Simulation summary

According to HSE06 on r²SCAN geometries, an In atom (bonded to 5 O; 3.55 Å from the defect) at an O vacancy (charge 0; the missing O was bonded to 1 In, 1 Ga and 2 Zn; nearest metals Ga at 1.5 Å, In at 1.9 Å, Zn at 2.2 Å, Zn at 2.5 Å and In at 3.5 Å) in melt-quenched amorphous InGaZnO₄ (quench rate 270 K/ps) (remark: such values missed their lab check, which had only other elements; a learned potential made the glass) has a quadrupole coupling C_Q of ¹¹⁵In of -121 MHz.